Calculated properties

formula; symmetry; system; method; result
TiV5; -; (110) slab, ~14 Å thick ({211} of the parent cubic lattice), outermost V replaced by Nb; r2SCAN meta-GGA; electronic DOS in a window of about ±0.2 eV centered on the Fermi energy 1.362 states/eV per atom
hexagonal Co5Ge3; P6_3/mcm, hexagonal; (10-11) face, 5.6 Å thin film; HSE06 hybrid DFT; "electronic DOS in a window of about ±0.2 eV centered on the Fermi energy 0.211 states/eV per atom; spin polarisation near the Fermi level 6.34 %; max. atomic spin moment m_s 1.969 μ_B"
trigonal Hf2CoCuGe2; P3m1, trigonal; -; SCAN+rVV10; electronic DOS in a window of about ±0.2 eV centered on the Fermi energy 0.235 states/eV per atom
NbRh5; -; (100) film, about 8 Å thick, with Ta for the outermost Nb; HSE06 hybrid DFT; electronic DOS in a window of about ±0.2 eV centered on the Fermi energy 0.853 states/eV per atom